Zr$_2$MgC in R3m, no. 160, at the lattice parameters of MgTi$_2$C / vdW-DF2 / density of states N(E) averaged over approximately E$_F$ ± 0.2 eV 0.740 states/eV per atom / average electron speed at the Fermi level 2.800 10⁵ m/s
Ti6In2N in P4/mmm / rev-vdW-DF2 / density of states N(E) averaged over approximately E$_F$ ± 0.2 eV 1.219 states/eV per atom
Nb$_2$HfSi$_2$C$_5$ in R3m, no. 160 / r2SCAN / density of states N(E) averaged over approximately E$_F$ ± 0.2 eV 0.347 states/eV per atom
Sn$_2$Au$_2$MgSr in P$\bar{3}$m1, no. 164 / LDA (VWN) / density of states N(E) averaged over approximately E$_F$ ± 0.2 eV 0.353 states/eV per atom
Fe$_3$V in Pm$\bar{3}$m, no. 221, under uniaxial strain of -0.5% in the [111] direction / SCAN (remark: doubtful) / density of states N(E) averaged over approximately E$_F$ ± 0.2 eV 0.892 states/eV per atom / average electron speed at the Fermi level 2.372 10⁵ m/s / spin polarisation in the vicinity of the Fermi level -93.03 % / maximum site-projected spin moment 2.335 Bohr magnetons / E$_{strained}$ − E$_{unstrained}$ -0.664 meV per atom / stress along the uniaxial loading direction (positive for tension) 3.432 GPa
ZrNbCr4 in F-43m / r2SCAN / density of states N(E) averaged over approximately E$_F$ ± 0.2 eV 0.573 states/eV per atom
HfZr2C in Cmmm / LAK / density of states N(E) averaged over approximately E$_F$ ± 0.2 eV 0.511 states/eV per atom / average electron speed at the Fermi level 4.338 10⁵ m/s
Ag$_3$ZnPt$_4$La$_2$ in C222, no. 21, ε$_{biax}$ = +2% in the (100) plane / r2SCAN / density of states N(E) averaged over approximately E$_F$ ± 0.2 eV 0.326 states/eV per atom / E$_{strained}$ − E$_{unstrained}$ 8.510 meV per atom / average in-plane stress (σ$_{xx}$ + σ$_{yy}$)/2 (tensile > 0) 3.223 GPa
GaNiPdTi in F$\bar{4}$3m, no. 216, at the lattice parameters of TiPdNiAl / OFR2 / density of states N(E) averaged over approximately E$_F$ ± 0.2 eV 0.811 states/eV per atom / average electron speed at the Fermi level 3.089 10⁵ m/s / maximum site-projected spin moment 0.000 Bohr magnetons
PtPdTi in P6$_3$/mmc, no. 194 / OFR2 / density of states N(E) averaged over approximately E$_F$ ± 0.2 eV 0.750 states/eV per atom
HfTiMn4 in F-43m / r2SCAN (remark: doubtful) / density of states N(E) averaged over approximately E$_F$ ± 0.2 eV 0.790 states/eV per atom / spin polarisation in the vicinity of the Fermi level 77.23 % / maximum site-projected spin moment 1.738 Bohr magnetons
Cu3Au-type Ir$_3$Ti / LDA / density of states N(E) averaged over approximately E$_F$ ± 0.2 eV 0.658 states/eV per atom / average electron speed at the Fermi level 5.018 10⁵ m/s
PtSi in C2/m, no. 12 / LDA / density of states N(E) averaged over approximately E$_F$ ± 0.2 eV 0.293 states/eV per atom / average electron speed at the Fermi level 10.78 10⁵ m/s
CoMoN2 in P63mc / MS1 / density of states N(E) averaged over approximately E$_F$ ± 0.2 eV 0.373 states/eV per atom / spin polarisation in the vicinity of the Fermi level -6.06 % / maximum site-projected spin moment 2.040 Bohr magnetons
Al$_2$Co$_3$Mo$_3$ in R32, no. 155, P = 8 GPa / r²SCAN+rVV10 / density of states N(E) averaged over approximately E$_F$ ± 0.2 eV 0.810 states/eV per atom
Zr$_3$S$_4$Te$_2$ in P3m1, no. 156, ε$_{biax}$ = -2% in the (0001) plane / HSE12s / density of states N(E) averaged over approximately E$_F$ ± 0.2 eV 0.199 states/eV per atom